Computed values

| Formula | Symmetry | Case | Method | Remark | Result |
|---|---|---|---|---|---|
| Al3Mn2Os | P4/mmm | - | PBEsol | doubtful | magnetocrystalline anisotropy energy (positive for an easy axis) -0.333 meV per atom; magnetocrystalline anisotropy energy density (positive for an easy axis) -4.133 MJ/m³ |
| AlGa2As3 | I-4m2 | under biaxial strain of -1.2% in the (001) plane | MS2 | - | cell volume per atom 22.4 A^3/atom |
| LiNaGeTeO6 | R3 | under biaxial strain of -2% in the (0001) plane | r2SCAN | - | conduction-band effective mass 0.52 m_e |
| OsMn3Y2Si4 | P-4m2 | - | PBEsol | - | elastic constant C13 102.2 GPa; elastic constant C33 256.1 GPa; elastic constant C44 99.27 GPa; largest local spin magnetic moment μ_spin 2.380 μB; VRH Poisson's ratio 0.268; longitudinal sound velocity v_l (polycrystalline) 6.210 km s⁻¹ |
| RuCs2Cl5Br | I4mm | +0.75% uniaxial strain parallel to [100] | HSE06 | - | largest local spin magnetic moment μ_spin 1.656 μB |
| VCo2Si2 | I4/mmm | - | PET-OMat-S (machine-learned potential) | - | bulk modulus B_0 188 GPa |
| MgScAlTe4 | I-4 | - | GLLB-SC | - | m_h* (harmonic average over directions) 1.044 m_e |
| IrPtGeSi | Pm | under biaxial strain of +0.75% in the (010) plane | PBEsol | - | cell volume per atom 15.2 A^3/atom |
| CuZn2Gd2 | C2/m | - | r2SCAN | doubtful: it relaxed to a cell whose proportions differ from the given one's by over 8% | cell volume per atom 21.1 A^3/atom |
| InGaSTe | P3m1 | - | PET-OMAD-S (machine-learned potential) | doubtful: it includes the strain energy of another functional's geometry | E_form -0.37 eV per atom |
| FrAgCu2S2 | C2/c | P-1 order | LC-ωPBE | - | calculated E_gap 7.27 eV |
| Al2Ga3N4P | R3m | at 3 GPa | r2SCAN | - | density of states N(E) averaged over approximately E_F ± 0.2 eV 0.065 states/eV per atom |
| Zn5AgIr2 | I4/mmm | - | r2SCAN | doubtful: it includes the strain energy of another functional's geometry | E_form -0.15 eV per atom |
| RuPtPdCu | F-43m | - | r2SCAN | - | cell volume per atom 14.5 A^3/atom |
| Lu6Te2S | C2/m | - | r2SCAN | - | E_form -0.95 eV per atom |
| CrZrHf2N4 | Pmmm | - | MS1 | - | E_form -1.46 eV per atom |